First-principles data

PBEsol predicts that the V_{Bi} (q = 0) defect in orthorhombic YGeBi in Cmcm, orthorhombic (30-atom cell, from the pure elements) (remark: doubtful) has a formation energy E_f of -0.46 eV.
LDA predicts that the V_{Se} (q = 0) defect (site 1 of 3) in monoclinic Pt4S2Se3Te3 in Pm, monoclinic (24-atom cell, from the pure elements) (remark: doubtful: it includes the strain energy of another functional's geometry) has a formation energy E_f of 1.89 eV.